Computed values

crystal & space group & case & theory & remark & result \\
\hline
hydroxylated hexagonal La2O3(0001), with 10.0 OH per nm² & - & S atom (in C2H5S; bonded to C, and to 2 La of the surface; accepting an H bond from O) of the adsorbed product of the step OH* + EtSH → SEt* + H2O, coverage 0.83 per nm² & r2SCAN on r2SCAN+rVV10 geometries & one of several forms of this termination; the surface is metastable, as it has a lower form; the product may have lower forms & Bader charge of S (ground state) -0.67 e \\
clean (0001) surface of ruthenium & - & S atom (bonded to 2 H, and to 2 Ru of the surface) of intact adsorbed H2S, θ = 0.99 nm⁻² & r2SCAN on r2SCAN+rVV10 geometries & at best metastable, as a reacted form is lower & Bader charge of S (ground state) -0.01 e; Bader charge of S (with the core hole, counting its charge) -0.26 e; adsorbate's gain of Bader electrons with the core hole (which overstates the charge transfer) 0.82 \\
bare Ir(111) & - & S atom (bonded to H and C, and to Ir of the surface) of intact adsorbed EtSH, coverage 0.98 per nm² & r2SCAN on r2SCAN+rVV10 geometries & - & Bader charge of S (ground state) 0.13 e; Bader charge of S (with the core hole, counting its charge) -0.08 e; adsorbate's gain of Bader electrons with the core hole (which overstates the charge transfer) 0.67 \\
quartz (silica) & P3221, trigonal & Ga-S pair (Ga_{Si}–S_{O}), charge +1, atom: S with 1 O at 1.65 Å, 1 Si at 2.25 Å and 1 Ga at 2.34 Å, part of the defect & r²SCAN & - & Bader charge of S (ground state) 0.03 e \\
clean (0001) surface of cobalt & - & S atom (bonded to 3 Co of the surface) of reacted H2S (split into S (on Co) and 2 × H (on Co)), θ = 1.19 nm⁻² & r2SCAN on r2SCAN+rVV10 geometries & other products may be lower & Bader charge of S (ground state) -0.59 e; Bader charge of S (with the core hole, counting its charge) -0.52 e; local spin moment of S (ground state) 0.11 μB; local spin moment of S (with the core hole) 0.09 μB; adsorbate's gain of Bader electrons with the core hole (which overstates the charge transfer) 0.93 \\
bare W(110) & - & S atom (bonded to H and C, and to 2 W of the surface) of intact adsorbed EtSH, coverage 0.88 per nm² & r2SCAN on r2SCAN+rVV10 geometries & at best metastable, as a reacted form is lower & Bader charge of S (ground state) -0.26 e; Bader charge of S (with the core hole, counting its charge) -0.41 e; adsorbate's gain of Bader electrons with the core hole (which overstates the charge transfer) 0.77 \\
bare TiSi2 (001) substrate (C54 phase) & - & S atom (bonded to H and C, and to Ti of the surface) of intact adsorbed BuSH, θ = 0.64 nm⁻² & r2SCAN on r2SCAN+rVV10 geometries & the thin slab distorts; the surface is metastable, as it has a lower form & Bader charge of S (ground state) -0.08 e; Bader charge of S (with the core hole, counting its charge) -0.20 e; adsorbate's gain of Bader electrons with the core hole (which overstates the charge transfer) 0.68 \\
amorphous Al2O3 with 7.2 OH groups/nm² & - & S atom (bonded to H and C, and to Al of the surface) of intact adsorbed EtSH, θ = 0.90 nm⁻² & r2SCAN on r2SCAN+rVV10 geometries & one small patch, and a learned potential made the glass; the surface is metastable, as it has a lower form & Bader charge of S (ground state) -0.10 e; Bader charge of S (with the core hole, counting its charge) -0.09 e; adsorbate's gain of Bader electrons with the core hole (which overstates the charge transfer) 0.13 \\
bare Si(100), with buckled dimers (p(2×2)) & - & S atom (in OS; bonded to O, and to Si of the surface) of reacted SOCl2 (split into OS (on Si) and 2 × Cl (on Si)), coverage 0.85 per nm² & r2SCAN on r2SCAN+rVV10 geometries & other products may be lower; less sure, as electrons probably drifted into a level that the hole pulls down & Bader charge of S (with the core hole, counting its charge) 0.03 e; adsorbate's gain of Bader electrons with the core hole (which overstates the charge transfer) 0.54 \\
Si0.5Ge0.5(100)-(2×1) with the dangling bond of every dimer atom saturated by one H & - & S atom (in ClOS; bonded to O and Cl) of reacted SOCl2 (split into ClOS (on Si) and Cl (on Ge)), θ = 0.82 nm⁻² & r2SCAN on r2SCAN+rVV10 geometries & one random arrangement of the alloy; other products may be lower & Bader charge of S (ground state) 0.82 e \\
clean (110) surface of molybdenum & - & S atom (bonded to 2 C, and to Mo of the surface) of intact adsorbed thiophene, θ = 0.89 nm⁻² & r2SCAN on r2SCAN+rVV10 geometries & at best metastable, as a reacted form is lower & Bader charge of S (ground state) -0.05 e; Bader charge of S (with the core hole, counting its charge) -0.17 e; adsorbate's gain of Bader electrons with the core hole (which overstates the charge transfer) 0.84 \\
(-111)-oriented monoclinic ZrO2 after surface hydroxylation (4.5 × 10¹⁴ OH/cm² in bridging sites) & - & S atom (in CH3S; bonded to C, and to Zr of the surface; accepting an H bond from O) of reacted MeSH (split into CH3S (on Zr) and H (on O)), θ = 0.75 nm⁻² & r2SCAN on r2SCAN+rVV10 geometries & other products may be lower & Bader charge of S (ground state) -0.56 e; Bader charge of S (with the core hole, counting its charge) -0.29 e; adsorbate's gain of Bader electrons with the core hole (which overstates the charge transfer) 0.31 \\
bare TiN(100) & - & S atom (bonded to H and C, and to Ti of the surface) of intact adsorbed HexSH, coverage 0.86 per nm² & r2SCAN on r2SCAN+rVV10 geometries & - & Bader charge of S (ground state) -0.06 e; Bader charge of S (with the core hole, counting its charge) -0.19 e; adsorbate's gain of Bader electrons with the core hole (which overstates the charge transfer) 0.88 \\
Rh (rhodium) & Fm-3m, cubic & S interstitial migration, at the top of the highest barrier on the 3D diffusion pathway, 4 Rh neighboring S & r²SCAN & - & Bader charge of S -0.14 e; Bader volume of S 10.7 Å³ \\
Ge (germanium) & Fd-3m, cubic & sulfur replacing germanium at the intrinsic stacking fault on the (111) plane, defect charge of 0 & r2SCAN (VASP) & - & Bader charge of S (on the site nearest the fault plane) -0.7 e; shortest S-Ge distance (on the site nearest the fault plane) 2.554 Å; displacement of S off its site (on the site nearest the fault plane) 0.01 Å; Bader charge of S (far from the fault) -0.6 e; shortest S-Ge distance (far from the fault) 2.540 Å; displacement of S off its site (far from the fault) 0.01 Å \\
tungstenite (tungsten disulfide) & P63/mmc, hexagonal & substitutional Mo on the W site, 2H, expt. lattice, 0 charge state & r²SCAN & - & Bader charge of S (mean over 6 atoms 2.4 Å from the defect's centre) -0.66 e; Bader charge of W (mean over 6 atoms 3.2 Å from the defect's centre) 1.36 e; Bader charge of S (mean over 3 atoms 4.0 Å from the defect's centre) -0.68 e \\